Simulation summary

When the (100) surface of Li2RuSnO6 (Pnn2) (7.4 Å film) is calculated with MACE-MPA-0 (machine-learned potential), the surface energy is 0.59 J/m2.
We ran r²SCAN on a neutral O vacancy (next to 2 Sn) in Ba3AlSn2O9 (P-3m1) (30-atom cell) and found that its density of states within about 0.4 eV of the Fermi level is 0.012 states/eV per atom.
We ran HSE06 on Mg2Rh4AlSi (P4/mmm, no. 123) (remark: doubtful) and found that its energy of mixing from MgRh2Si and MgRh2Al in the Fm-3m structure is -42.49 meV/atom.
When neutral B_i in CaFeB (P4/nmm, no. 129) (24-atom cell) is calculated with HSE06, the density of states within about 0.4 eV of the Fermi level is 0.341 states/eV per atom, the spin polarisation near the Fermi level is 10.49 %, the net spin moment of the cell is 14.17 μB and the largest spin moment on one atom is 2.297 μB.
When a (100) slab of Ca2MgNi2 (Immm, no. 71) (12.4 Å film) is calculated with PBEsol, the work function is 3.19 eV.
We ran PBEsol on the (100) surface of Ba2SnBi2 (P4/mbm) (12.6 Å film) (remark: doubtful) and found that its density of states within about 0.2 eV of the Fermi level is 0.396 states/eV per atom.
We ran HISS on a (010) slab of RuIrCo3 (Imm2, no. 44) (5.3 Å film) (remark: doubtful) and found that its work function is 4.47 eV.
We ran PET-MAD-S 1.6 (machine-learned potential) on ordered SnS0.2Se0.8 (C2/m, no. 12) and found that its formation energy is -0.42 eV/atom.
We ran PBEsol on CaRhSb2 (R3m) and found that its formation energy is -0.65 eV/atom.
When neutral H_i in ZrVSi2O7 (C2, no. 5) (33-atom cell) is calculated with PBEsol, the net spin moment of the cell is 8 μB and the largest spin moment on one atom is 2.324 μB.
When a neutral As vacancy (site 1 of 2) in B3N2As (P3m1) (48-atom cell) is calculated with GFN1-xTB (tight binding), the density of states within about 0.4 eV of the Fermi level is 0.093 states/eV per atom.
When a (11-20) slab of Au3Ag2In (P-6m2, no. 187) (8.9 Å film) is calculated with vdW-DF3-opt1, the work function is 4.68 eV.